According to DFT-r2SCAN, AlSm3S6 (No. 36) has a ΔE_f of -2.14 eV/atom.
According to DFT-r2SCAN, OsReMoC (No. 156) has a ΔE_f of -0.06 eV/atom.
According to DFT-PBEsol, VO2H (No. 87) has a ΔE_f of -1.79 eV/atom.
According to r²SCAN+rVV10, SrO2 (No. 139) has a ΔE_f of -2.16 eV/atom. Experimentally, it has a formation enthalpy of -640 kJ/mol (298 K).
At the DFT-r2SCAN level, Pt3W (No. 139) shows a ΔE_f of -0.25 eV/atom.
According to r²SCAN+U, Al3Cu2Gd3O12 (No. 230) has a ΔE_f of -2.84 eV/atom.
At the DFT-HSE06 level, Cd2HgBaGeS6 (No. 9) shows a ΔE_f of -0.88 eV/atom.
At the r²SCAN+rVV10 level, Sr3P2O (P4/mbm) shows a ΔE_f of -1.83 eV/atom.
At the DFT-r2SCAN level, WTa11B6 (No. 8) shows a ΔE_f of -0.57 eV/atom.
According to DFT-r2SCAN, PdSrSi (No. 198) has a ΔE_f of -0.81 eV/atom.
At the DFT-r2SCAN level, SnBe2O4 (No. 148) shows a ΔE_f of -2.35 eV/atom.
At the DFT-r2SCAN level, Zr3Ge2As (No. 119) shows a ΔE_f of -0.99 eV/atom.
At the r²SCAN+U+rVV10 level, Nb2CuO6 (No. 14) shows a ΔE_f of -2.47 eV/atom.
At the DFT-r2SCAN level, monoclinic TaLaO4 shows a ΔE_f of -3.52 eV/atom.
At the DFT-r2SCAN level, ZnB4O7 (No. 63) shows a ΔE_f of -2.42 eV/atom.
According to DFT-r2SCAN, LuTi4C2O4 (P2/m) has a ΔE_f of -2.47 eV/atom.
At the DFT-r2SCAN level, BaAl2Sn2 (Pnma) shows a ΔE_f of -0.38 eV/atom.
At the DFT-r2SCAN level, Fe16ZrHf3Sc4 (No. 35) shows a ΔE_f of -0.22 eV/atom.
At the r²SCAN+rVV10 level, InAs (No. 136) shows a ΔE_f of -0.28 eV/atom. When InAs (ZnS type, F-43m) is measured, the formation enthalpy is -57.7 kJ/mol (298 K).
According to DFT-r2SCAN, Sn3Ti9Hf3C8As3 (No. 6) has a ΔE_f of -0.84 eV/atom.
At the DFT-r2SCAN level, BeCsSi3P5 (No. 15) shows a ΔE_f of -0.45 eV/atom.
At the DFT-r2SCAN level, CsSc7Ir6Pt2Al3Te2 (Pmmm) shows a ΔE_f of -1.18 eV/atom.
According to DFT-r2SCAN, MgFe2Ir4Al (P4/mmm) has a ΔE_f of -0.49 eV/atom.
According to r²SCAN+rVV10, BeCuRbTe2 (No. 67) has a ΔE_f of -0.59 eV/atom.